Within rVV10, a sheet of HfZrSe4 (+3% uniaxial strain along a shortest lattice vector) is found to have an electron affinity of 5.11 eV.
Within LAK, a sheet of WTe2 is found to have an electron affinity of 3.60 eV.